Simulation summary

| Formula | Space group | Functional | Result |
|---|---|---|---|
| BaTb2ZnO5 | Pnma | r2SCAN | RMS atomic displacement (Ba, a axis, 298 K) 0.086 Å; square root of the b-axis mean-square displacement of Ba at 298 K 0.083 Å; rms vibrational amplitude of barium in the c direction at 298 K 0.094 Å; RMS atomic displacement (Tb, a axis, 298 K) 0.060 Å; square root of the b-axis mean-square displacement of Tb at 298 K 0.063 Å; rms vibrational amplitude of terbium in the c direction at 298 K 0.062 Å |
| triclinic NiBiO3 | - | r²SCAN+U | RMS atomic displacement (O, a axis, 298 K) 0.078 Å; square root of the b-axis mean-square displacement of O at 298 K 0.080 Å; rms vibrational amplitude of oxygen in the c direction at 298 K 0.081 Å |